DFT results

Compound, Case, Theory, Remark, Result
non-crystalline In-Zn oxide of metal composition In:Zn = 2:1, "Zn atom (bonded to 4 O at 1.91 to 2.12 Å), defect-free, quenched sample 1", LAK on r2SCAN geometries, such values missed their lab check; a learned potential made the glass, quadrupole coupling C_Q of ⁶⁷Zn 21.5 MHz
gas-phase electron-impact dissociative ionization GeCl2(PH3) + e⁻ → PH3⁺ + GeCl2 + 2e⁻, -, CCSD(T)//ωB97X-D3(BJ), not checked against measurements, thermochemical threshold energy at 0 K 10.16 eV
amorphous Si3N4 with 4.3 NH2 and 4.3 NH per nm², "reaction MoF6 → MoF5* + F* at a full inhibitor layer of acetic acid (bound by AcOH + NH2* → C2H3O2* + NH3; 4.3 per nm²), less one molecule per cell,, 1.16 nm² cell, gas at 10 Pa", transition-state theory on rev-vdW-DF2//r2SCAN+rVV10, "not checked against measurements; its edge-sharing tetrahedra may be unusually reactive; one patch of a glass that a learned potential made; the product can fall back, so it assumes a further step that takes 1 s; the slab has a lower form; with estimated vibrations", "log10 of the net rate per site in s⁻¹, ignoring competing reactions (250 °C) -4.9; log10 of the net rate per site in s⁻¹, ignoring competing reactions (400 °C) -6.8; log10 of the net rate per site in s⁻¹, ignoring competing reactions (550 °C) -8.1"
gas-phase dissociative electron attachment e⁻ + Si(O)MeCl → Si(O)Me⁻ + Cl, -, ωB97M-V//ωB97X-D3(BJ), not checked against measurements, thermochemical threshold energy at 0 K 2.69 eV
"initially bare RuAl(110), after adsorbing 16.0 Br per nm²", "reaction 1/2 Br2(g) → Br(surface), 1.00 nm² cell", RPBE//r2SCAN+rVV10, "r2SCAN+rVV10 missed its lab check; a rebuilt layer, which a real surface needn't reach; r2SCAN+rVV10's magnetism here may be an artefact", mean reaction energy (from zero up to this coverage) -0.85 eV; mean reaction energy (from 12.0 per nm² up to this coverage) -0.03 eV
B2* → 2 B* on Ir(111), -, RPBE//rev-vdW-DF2, -, activation barrier from the adsorbed reactant 0.76 eV
a-Al2O3 slab with 7.2 surface OH per nm², "reaction O-[C4H12NSi]* + MoCp2H2 → O-MoH(C5H5)2* + [C4H12NSi]H (MoCp2H2 = bis(cyclopentadienyl)dihydridomolybdenum) at a full inhibitor layer of bis(dimethylamino)dimethylsilane (bound by SiMe2(NMe2)2 + H* → SiC4H12N* + C2H7N; 1.8 per nm²), less one molecule per cell,, 1.11 nm² cell, gas at 10 Pa", transition-state theory on ωB97M-V//r2SCAN+rVV10, "not checked against measurements; from a constrained structure, not a true saddle; one patch of a glass that a learned potential made; the slab has a lower form; with estimated vibrations", "log10 of the net rate per site in s⁻¹, ignoring competing reactions (150 °C) -28.7; log10 of the net rate per site in s⁻¹, ignoring competing reactions (250 °C) -23.0; log10 of the net rate per site in s⁻¹, ignoring competing reactions (350 °C) -19.5"
a-SiO2 slab with 4.1 surface OH per nm², "reaction O-H* + MoF6 → O-MoF5* + HF at a full inhibitor layer of trimethoxy(propyl)silane (bound by Si(nPr)(OMe)3 + H* → SiC5H13O2* + CH4O; 2.8 per nm²), less one molecule per cell,, 1.45 nm² cell", HSE06-D3(BJ)//r2SCAN+rVV10, not checked against measurements; one patch of a glass that a learned potential made; the slab has a lower form, transition-state energy (relative to the separated reactants) 0.60 eV; activation barrier (from the adsorbed state) 1.14 eV; reaction energy (from the separated reactants to the adsorbed products) -0.06 eV; reaction energy (from the separated reactants to the separated products) -0.24 eV